| formula | symmetry | case | functional | remark | result |
|---|---|---|---|---|---|
| WSi2 | - | step along [1-10] on the (110) surface, C11b structure, unreconstructed, one layer high, from the vicinal (1 1 -1) surface with terraces 7.8 Å wide, second lowest-energy edge termination in PBEsol at midway chemical potentials, whose least coordinated atom is Si with 5 neighbours, stoichiometric, for the W atom with 7 neighbours within 3.13 Å | DFT (PBEsol) | - | outward relaxation perpendicular to the vicinal surface relative to the bulk-terminated position -0.12 angstrom; average bond length change relative to bulk -2.4 %; occupied d-band center relative to the Fermi level -2.35 eV |
| Ge(100)-(2×1):H, one H per surface dimer atom | - | reaction Ge-H* + Hf(NMe2)4 → Ge-Hf(NMe2)3* + HNMe2 (ligand exchange on a hydrogen-ended surface), 1.28 nm² supercell | r2SCAN+rVV10 | - | ZPE correction to the activation barrier, relative to the adsorbed state -0.03 eV; zero-point energy correction to the transition-state energy relative to the separated reactants -0.02 eV; ΔE_ZPE of adsorption, prior to reaction 0.01 eV; zero-point energy correction to the reaction energy from the separated reactants to the separated products 0.12 eV |
| reaction Ru(acac)3* → Ru(CH3C(O)CHC(CH2)O)(acac)2* + H* on Ru(0001) precovered with 1.3 acac per nm² | - | 1.59 nm² cell, acac: acetylacetonate | optB88-vdW//rev-vdW-DF2 | the same calculation in rev-vdW-DF2 missed its lab check on clean surfaces' barriers | transition-state energy relative to the adsorbed reactant 0.11 eV; change in transition-state energy from the clean surface, with both energies relative to the gas 0.58 eV |
| PhSH adsorbed on amorphous SiO2 with 4.1 OH per nm² | - | coverage 0.69 per nm², intact | r2SCAN+rVV10 | one small patch, and a learned potential made the glass; the surface is metastable, as it has a lower form | net Bader charge of the adsorbate 0.08 e; VL shift upon adsorption 0.07 eV |
| strontium-doped wurtzite ZnO (4.17% of cation sites) | - | fully relaxed, single Zn₄₆Sr₂O₄₈ SQS, single domain | HSE06 hybrid DFT | the same calculation in r2SCAN+rVV10 missed its lab check | d33 11.3 pm/V; d31 -5.4 pm/V; d15 -10.7 pm/V; substrate-clamped piezoelectric response d33,f along c 5.87 pm/V |
| CF₂SH + F channel of gas-phase CF₃SH dissociation | - | parent molecule: trifluoromethanethiol | ωB97M-V//ωB97X-D3(BJ) | not checked against measurements | D_0 5.22 eV |
| LiNbO3 | R3c | LiNbO3-type structure, in compression along [0001], other stresses relaxed | r2SCAN meta-GGA | past the first instability in r2SCAN | minimum Nb–O distance at maximum stress among atoms that are neighbors in the unstrained crystal 1.92 angstrom; length of the longest original Nb–O bond at the stress maximum 2.19 angstrom; minimum Li–O distance at maximum stress among atoms that are neighbors in the unstrained crystal 1.92 angstrom; length of the longest original Li–O bond at the stress maximum 1.95 angstrom |
| amorphous Al₂O₃ surface with an F coverage of 7.2 nm⁻² | - | ligand transfer F* + AlCl(CH3)2 → CH3* + AlFCl(CH3), which hands CH3 to a top Al atom (originally bonded to 2 O and 2 F), 1.11 nm² supercell | r2SCAN+rVV10 | one patch of a glass that a learned potential made; the surface is metastable, as it has a lower form | length of the newly formed C-Al bond in the product 1.92 angstrom |
| boron-doped wurtzite GaN (16.7% of cation sites) | - | (0001) growth plane, +3% biaxial strain, disorder represented by a single quasi-random Ga₄₀B₈N₄₈ supercell | HSE06 on r2SCAN+rVV10 geometries | this method missed its lab check | theoretical band gap (counting any defect levels) 2.95 eV |
| gallium-doped wurtzite Al₀.₆₇Sc₀.₃₃N (16.7% of cation sites) | - | (0001) growth plane, +1% biaxial strain, disorder represented by a single quasi-random Al₂₄Sc₁₆Ga₈N₄₈ supercell | r2SCAN meta-GGA | not checked against measurements | c-axis longitudinal acoustic velocity with piezoelectric stiffening 8.14 km/s |
| gas-phase dissociation HfCl2(OMe) → HfCl2 + OCH3 | - | - | ωB97M-V//ωB97X-D3(BJ) | not checked against measurements | D_0 5.08 eV |
| SiH₄ on Mo(110) precovered with 0.5 ML O in threefold hollow sites, (2×1) cell | - | molecular adsorbate, areal density 0.89 nm⁻² | r2SCAN+rVV10 | not checked against measurements; at best metastable, as a reacted form is lower in r2SCAN+rVV10 | energy of adsorption, negative when adsorption is favorable -0.43 eV |
| Si(100)-(2×1):H with one H per dimer atom | - | etch step (*Si)2(*SiH)SiF + HF(g) → (*Si)(*SiH)SiF2 + *SiH (HF breaking the Si-Si back bond; doped with As; As in place of a subsurface Si, two bonds from the site), cell area 1.18 nm² | HSE06-D3(BJ)//r2SCAN+rVV10 | not checked against measurements; a state is metallic, and so sensitive to the k-mesh; for very heavy doping, and the dopant's effect is uncertain by about 0.1 eV; its electronic state is in doubt | reaction energy ΔEr (product relative to isolated reactants) -0.52 eV |
| bilayer of WSSe (S-W-Se from the bottom) on MoSSe (Se-Mo-S from the bottom) in AbA BaB stacking | - | site order bottom to top, uppercase = anion, coherently strained layers | rev-vdW-DF2 with spin-orbit coupling | not checked against measurements | theoretical band gap 0.96 eV |
| gas-phase reaction Mo((CH3)3CN)2(N(CH3)2)2 → MoH((CH3)3CN)2(N(CH3)2) + CH3NCH2 | - | - | transition-state theory on PBE0-D3(BJ) with Lindemann falloff | the same calculation in ωB97M-V missed its lab check on main-group rates | log10(k/s⁻¹) at 300 °C and 100 Pa N₂ -6.0 |
| second transition state in the aqueous cleavage of the Si-Si bond of SiH(SiH3)(OH)-SiH3 (a cluster model of silicon) by HF2⁻ | - | 3 further explicit waters, etchant at 1 mol/L, associative path; at this point: Si-Si breaks | B3LYP-D4/C-PCM | - | length of the Si–Si bond to the leaving group 3.076 angstrom; magnitude of the unstable-mode frequency 62 1/cm |